Crystal  Symmetry  Theory  Bulk resistivity times mean free path along the axis where the product is largest [×10⁻¹⁶ Ω m²]
Sr2Au3  Cmcm  r2SCAN  27.3
Sr2Au3InAl4  P-4m2  r2SCAN  30.6